Compound, Space group, Theory, Result
Ga2Pd9Mg, P4/mmm, DFT-r2SCAN, elastic stiffness C11 188 GPa; elastic stiffness C12 148 GPa; elastic stiffness C13 153 GPa; elastic stiffness C33 190 GPa; elastic stiffness C44 68.3 GPa; elastic stiffness C66 67.2 GPa
NaAu3Ge, Pa-3, DFT-r2SCAN, calculated SOC-corrected band gap 0.00 eV